First-principles data

| formula | symmetry | system | method | remark | specific surface energy [J/m²] |
|---|---|---|---|---|---|
| trigonal FePtNi | P3m1, no. 156 | (11-20) face, 5.3 Å thin film | SevenNet-0 (machine-learned potential) | - | 1.7 |
| trigonal CaCd2As2 | P-3m1, no. 164 | (11-20) face, 8.9 Å thin film | PBE+D3 | doubtful: it includes the strain energy of another functional's geometry | 0.8 |
| orthorhombic K5Cl3Br2 | Immm, no. 71 | (100) face, 6.7 Å thin film | DFT (PBE) | doubtful: it includes the strain energy of another functional's geometry | 0.3 |
| orthorhombic Mg2SnS3 | Immm, no. 71 | (010) face, 5.5 Å thin film | optB86b-vdW | doubtful: it includes the strain energy of another functional's geometry | 0.3 |
| tetragonal Fe2CoPd | P4/mmm, no. 123 | (110) face, 7.6 Å thin film | PET-OMat-S (machine-learned potential) | - | 2.0 |
| monoclinic GaAlO3 | C2/m, no. 12 | (001) face, 5.6 Å thin film | DFT (PBE) | doubtful: it includes the strain energy of another functional's geometry | 0.8 |
| trigonal TaSi3C2Ge2 | P3m1, no. 156 | (11-20) face, 6.7 Å thin film | DFT (r2SCAN) | doubtful: it includes the strain energy of another functional's geometry | 0.8 |
| InN | - | (10-10) face, 6.2 Å thin film | DFT (PBEsol) | doubtful: it includes the strain energy of another functional's geometry | 1.3 |
| layered hexagonal AlN | P63/mmc, no. 194 | (0001) face, 10.4 Å thin film | PET-OMat-S (machine-learned potential) | - | 0.8 |
| tetragonal CrAu4 | I4/m, no. 87 | (110) face, 9.2 Å thin film | DFT (PBE) | - | 1.0 |
| ilmenite-type MgSnO3 | R-3, no. 148 | (0001) face, 14.1 Å thin film | revPBE+D3(BJ) | doubtful: it includes the strain energy of another functional's geometry | 1.6 |
| MnP-type PdSi | - | (010) face, 3.5 Å thin film | DFT (PBEsol) | - | 1.6 |